Formula & Symmetry & Case & Functional & Remark & Result \\
\hline
Mo(N(CH$_3$)$_2$)4* → Mo(N(CH$_3$)$_2$)3* + N(CH$_3$)$_2$* step on C-covered Mo(321) (7.2 C atoms per nm²) & - & 1.67 nm² cell & RPBE//rev-vdW-DF2 & the surface itself rearranges; the top lies below the separated reactants or products & reverse activation barrier from the separately adsorbed products 2.85 eV; energy of the transition state relative to the gas-phase reactant -1.53 eV \\
amorphous GeO2 & - & reaction Ge-O + HCl → Ge-Cl + H-O of one molecule with one Ge-O bond, at the bond with the lowest transition state found & r²SCAN+rVV10 & barely checked against measurements; a learned potential made the glass; probably about 0.2 eV too low, to judge by coupled cluster on molecules; a higher saddle may lie on the way & activation barrier (from the molecule's lowest state beside the bond) 0.41 eV \\
adsorbate-free Rh(111) & - & surface Rh atom (bonded to 9 Rh, and to Br of the adsorbate; 0.1 Å above the adsorbate-free surface's top heavy atom; one of 3 alike) beside intact adsorbed SiBr4, coverage 1.01 per nm² & r²SCAN on r²SCAN+rVV10 geometries & at best metastable, as a reacted form is lower & Bader charge of Rh (ground state) -0.01 e; Bader charge of Rh (with the core hole, counting its charge) -0.12 e \\
α-AlF$_3$(11$\bar{2}$0) & - & ligand transfer F* + AlCl(CH3)2 → CH3* + AlFCl(CH3), which hands CH3 to a top Al atom (originally bonded to 5 F), 1.39 nm² cell & rev-vdW-DF2//r²SCAN+rVV10 & not checked against measurements & energy of the most strongly bound state found (relative to the separated reactants) -2.74 eV; reaction energy (from the most strongly bound state found to the separated products) 2.56 eV \\
the reaction Al(N(CH3)2)3* → Al(N(CH3)2)2* + N(CH3)2* on Al-terminated θ-CuAl2(001) precovered with 6.6 I per nm² & - & 1.83 nm² cell & rev-vdW-DF2 & this method missed its lab check on clean surfaces' barriers; the surface itself rearranges; only an estimate, as no saddle converged; it binds differently on the clean surface; further bonds break past the saddle & energy of the transition state less that on the clean surface, both relative to the gas 5.07 eV \\
a free-standing (-111) film of 6 cation layers cut from monoclinic (P21/c) HfO2 & - & with 2 H2O taken up on each face, doped with 1 Al for Hf and 1 interstitial H per 44 Å² cell, dopants in the middle layers & r²SCAN+rVV10 & not checked against measurements & mean change on doping in the bond vectors of cation layer 1 (counted from the surface, mean of both faces) 0.01 Å; mean change on doping in the bond vectors of cation layer 2 (counted from the surface, mean of both faces) 0.04 Å; mean change on doping in the bond vectors of cation layer 3 (counted from the surface, mean of both faces) 0.15 Å \\
polar o-phase of Hf$_{0.5}$Zr$_{0.5}$O$_2$ (Pca2₁) & - & (101) film at +3% biaxial strain, one quasi-random Hf16Zr16O64 cell, uniform polarization reversal with the polar and spacer layers swapping roles & HSE06 on r²SCAN+rVV10 geometries & the band's highest image may be no saddle; another path to the same state is lower & calculated band gap (at the transition state) 6.2 eV \\
intermediate minimum on the potential energy surface for the gas-phase ligand exchange ScCl$_3$ + In(CH$_3$)$_3$ → Sc(CH$_3$)Cl$_2$ + In(CH$_3$)$_2$Cl & - & singlet, with both the old and the new bonds & PW6B95-D3(BJ)//ωB97X-D3(BJ) & not checked against measurements & enthalpy at 298 K relative to the separated reactants -128.4 kJ/mol \\
polar orthorhombic (Pca21) Hf0.5Zr0.5O2 with Sc on 9.38% of the cation sites and P on 9.38% of the cation sites & - & stress-free, one quasi-random Hf13Zr13Sc3P3O64 cell, single domain, axis 1 the long one and 3 along the polarization as counted from fluorite & r²SCAN+rVV10 & not checked against measurements & piezoelectric constant d33 1.5 pm/V; piezoelectric constant d31 -1.4 pm/V; piezoelectric constant d32 -3.8 pm/V; piezoelectric constant d15 1.3 pm/V; piezoelectric constant d24 13.5 pm/V; piezoelectric constant d33,f of a clamped film (along c) -0.60 pm/V \\
amorphous Ga-Zn oxide (Ga:Zn = 1:2) & - & Ga atom (bonded to 4 O; 3.24 Å from the defect) at interstitial H (charge -1; as H on metal; nearest metals Ga at 1.6 Å, Zn at 2.9 Å, Zn at 3.1 Å, Ga at 3.2 Å and Zn at 3.4 Å) & r2SCAN & such values missed their lab check; a learned potential made the glass; usually not the lowest form at this charge & quadrupole coupling C_Q of ⁷¹Ga -17.8 MHz; field-gradient asymmetry η 0.88 \\
uncoated GaN(10$\bar{1}$0) substrate & - & ordered monolayer of the carboxylic acid C5H10O2 (R-COOH → RCOO* + H*, R = butyl, H* on a surface anion), 2.43 molecules per nm², 2 per cell & rev-vdW-DF2 & this kind of calculation missed its lab check & monolayer thickness (from the uncoated surface's top atom to the molecules', not counting H) 4.0 Å \\
otherwise clean GaSb(110) & - & reaction Ga(C2H5)2* → GaC2H5* + H* + C2H4(g) (β-hydride elimination; the group's β H atom goes to a surface Ga atom that is three or more bonds from its site) at two bonded surface atoms (Ga-H and Sb-Ga(C2H5)2), 1.58 nm² cell & RPBE//r²SCAN+rVV10 & not checked against measurements & activation barrier 1.43 eV; reverse barrier (from the adsorbed products) 0.60 eV; overall barrier (largest rise from any state to a later one, desorption included) 1.43 eV \\
boron-doped diamond (Fd-3m, 3.12% of C sites substituted, 5.5×10²¹ cm⁻³) & - & periodic array of neutral dopants, at the undoped r2SCAN lattice, no spin-orbit coupling & LAK on r²SCAN geometries & not checked against measurements & number of free holes per dopant 1 \\
ordered Hf$_{0.5}$Zr$_{0.5}$O$_2$ & No. 4 & Be$_{Zr}$, an ordered alloy, in the growth that favours it most, with chemical potentials relative to the elements of -4.85 eV for Be and -9.04 eV for Zr & r²SCAN with HSE06 band edges + a polaron self-interaction correction & not checked against measurements & formation energy with Fermi level at valence band top (charge -1) 5.86 eV \\
defect-free freestanding graphene with one Br atom on it & - & - & RPBE-D3(0) on r²SCAN+rVV10 geometries & barely checked against measurements; may not be converged & binding energy (at its deepest site, against the free atom, positive if bound) 0.80 eV; energy relative to ½ Br2 (at its deepest site) 0.31 eV \\
As vacancy in the interfacial region of pseudomorphic Al$_{0.25}$Ga$_{0.75}$As on GaAs(001) & - & 6.4 Å into the GaAs from interface 1, at a site bonded to 4 Ga & HISS & one site in one model; the defect moves or rebonds away from this site; not converged with the cell's size; the same calculation in HSE06 missed its lab check & transition level above valence band of GaAs (-1/-3) 1.04 eV \\
H$_2$* → 2 H* on aluminum-terminated Al$_3$Ta(110) precovered with 10.0 carbon atoms per square nanometre & - & 1.4 nm² cell & RPBE//rev-vdW-DF2 & the surface itself rearranges; the layer rearranges into a lower form than its reference; counts from the reactant's rearranged layer; may include a further rebuilding of the surface; a lower path may have been missed & activation barrier from the adsorbed reactant 0.47 eV \\
monoclinic ZrO2 & P21/c & Ga on Zr's site next to Hf on Zr's site, charge 0, spin 1/2, about C1 symmetry, nucleus: Ga with 6 O at 1.91 to 2.17 Å, part of the defect, 2.17 Å from the atom with the most spin & PBEsol on HSE06 geometries & a lower, rearranged state exists & quadrupole coupling eQVzz/h of ⁶⁹Ga 20.2 MHz; net spin on the atom (in its Voronoi cell) -0.006 electrons \\
periclase (magnesium monoxide) & - & Nb$_{Mg}$, net spin 1 μB at charge +2 and 2 μB at charge +1 & HISS & the carrier changes its orbital on the way; such barriers missed their lab check, and real ones can be far lower & Marcus capture barrier (electron capture at charge +2) 0.98 eV; Marcus capture barrier (hole capture at charge +1) 1.44 eV \\
GaN, layered hexagonal, buckling suppressed by constraint, cation-site dopants Mg (37.5%) and W (12.5%) & - & stress-free, one quasi-random Ga24Mg18W6N48 cell & r²SCAN+rVV10 & not checked against measurements; an electronic state is unsure & lattice constant a 3.442 Å; lattice constant c 4.511 Å \\
HF- and H$_3$O⁺-induced rupture of the Si-O linkage in the Si(CH$_2$NH$_2$)(OH)$_2$-OSiH$_3$ cluster (a model of a low-k film or a silane monolayer) in aqueous solution & - & 3 further explicit waters, etchant at 1 mol/L, its parts already together, associative path & PBE0-D3(BJ)/SMD//B3LYP-D4 & this method missed its lab check & Gibbs energy barrier at 25 °C (largest rise from the reactants or any minimum reached first) 27.5 kJ/mol; log10 of the Eyring rate per bond in s⁻¹ (25 °C, 1 mol/L of preassociated etchant) 8.0 \\
bare Re(0001) substrate & - & ordered monolayer of the carboxylic acid C19H38O2 (R-COOH → RCOO* + ½ H2, R = octadecyl), 3.81 molecules per nm², 1 per cell & BEEF-vdW on rev-vdW-DF2 geometries & this kind of calculation missed its lab check; such changes were mostly too negative & change in work function on coating -1.60 eV \\
SiO$_2$(0001) (α-quartz) bearing 9.7 F nm⁻² & - & etch step (*O)SiF3 + Cl(g) → *O• + SiClF3(g) (Cl• breaking the last Si-O back bond, from the Si side; once the site has reacted with 1 HF), 1.44 nm² cell & transition-state theory on HSE06-D3(BJ)//r²SCAN+rVV10 with a ωB97M-V cluster correction & r2SCAN+rVV10 missed its lab check on barriers; semilocal DFT tends to lower or remove radicals' barriers; without the halogen atom's spin-orbit coupling & log10 of the rate of crossing the barrier in s⁻¹ (from the gas at 1 Torr, per free site, 25 °C) -22.6; log10 of the rate of crossing the barrier in s⁻¹ (from the gas at 1 Torr, per free site, 250 °C) -11.2; log10 of the rate of crossing the barrier in s⁻¹ (from the gas at 1 Torr, per free site, 600 °C) -5.0 \\
metathesis reaction TiHCl$_3$ + BH$_3$ → TiH$_2$Cl$_2$ + BH$_2$Cl in the gas phase & - & - & PBE0-D3(BJ)//ωB97X-D3(BJ) & not checked against measurements & reaction enthalpy at 298 K 95.9 kJ/mol \\
PtHF$_5$* + H* → PtF$_5$* + H$_2$* on Pt(111) & - & - & RPBE//rev-vdW-DF2 & this method puts whole depositions too far uphill & reaction energy (each species adsorbed separately) 0.77 eV \\
In-Zn-O in the amorphous phase (In:Zn at. ratio 1:3) & - & O atom (bonded to 1 In and 3 Zn at 1.91 to 2.32 Å), defect-free, quenched sample 7 & r²SCAN with semicore states & such values missed their lab check; a learned potential made the glass & quadrupole coupling C_Q of ¹⁷O -3.59 MHz \\
3-atom Pt cluster on the bare InP(110) surface & - & lowest form found, including any reaction with the surface & r²SCAN+rVV10 & may include a change of the surface itself; an atom lies within the surface; it reacts with the surface, and a lower structure may well be missing & shortest Pt-Pt distance within the cluster 2.70 Å; shortest distance to a surface P atom 2.29 Å; net Bader charge on the cluster -1.31 e; net Hirshfeld spin moment on the cluster 0.0 μB; adhesion energy against the free cluster frozen in this shape (positive if bound) 13.65 eV \\
CH$_3$CH$_2$OH(ads) → CH$_3$CH$_2$O(ads) + H(ads) on Ru(0001) at a Cl precoverage of 5.9 nm⁻² & - & 1.02 nm² cell & optB88-vdW//rev-vdW-DF2 & the same calculation in rev-vdW-DF2 missed its lab check on clean surfaces' barriers & activation barrier from the adsorbed reactant 1.02 eV; reverse activation barrier from the separately adsorbed products 0.94 eV; energy of the transition state less that on the clean surface, both relative to the gas 0.01 eV \\
Si–O bond cleavage in Si(OH)F$_2$-OSiH$_3$ (a cluster model of SiO$_2$) by HF in aqueous solution & - & 1 further explicit water, etchant at 1 mol/L, associative path & PBE0-D3(BJ)/SMD//B3LYP-D4 & this method missed its lab check & Gibbs energy barrier at 25 °C (largest rise from the reactants or any minimum reached first) 52.5 kJ/mol; log10 of the Eyring rate per bond in s⁻¹ (25 °C, 1 mol/L of etchant) 3.6 \\
CaF$_2$ (111) & - & ligand transfer F* + HCl → Cl* + HF, which hands Cl to a top Ca atom (originally bonded to 7 F), 1.52 nm² cell & ωB97M-V//r²SCAN+rVV10 & r2SCAN+rVV10 missed its lab check on barriers; a higher saddle may lie on the way & activation barrier (from the adsorbed state) 0.08 eV; transition-state energy (relative to the separated reactants) -0.18 eV; reverse barrier (from the adsorbed products) 0.38 eV \\
SiH$_3$N(C(CH$_3$)(NCH(CH$_3$)$_2$))(CH(CH$_3$)$_2$)* → iPr-amd* + SiH$_3$* on the Ni/Si-terminated NiSi(111) surface & - & iPr-amd: N,N'-diisopropylacetamidinate & harmonic transition-state theory on r²SCAN+rVV10//rev-vdW-DF2 & the same calculation in rev-vdW-DF2 missed its lab check on barriers; a lower, chelated state may have been missed & log10 of the forward rate constant in s⁻¹ (200 °C) 4.7; log10 of the forward rate constant in s⁻¹ (300 °C) 6.1; log10 of the forward rate constant in s⁻¹ (400 °C) 7.0 \\
amorphous In-Ga-Zn oxide (In:Ga:Zn = 3:1:2) & - & O atom (bonded to 1 Ga and 3 Zn; 2.65 Å from the defect) at an O vacancy (charge +2; the missing O was bonded to 1 In, 2 Ga and 1 Zn; nearest metals Zn at 2.2 Å, Ga at 2.3 Å, Ga at 2.4 Å, In at 2.5 Å and Zn at 3.4 Å) & r2SCAN & not checked against measurements; a learned potential made the glass; without the cell's charged background, about 0.2 eV higher per unit of positive charge; with the core hole its sign may differ & initial-state O 1s binding-energy shift (relative to its element's mean in the defect-free film) 0.96 eV; initial-state O 1s binding-energy shift (relative to the same atom without the defect) 0.53 eV \\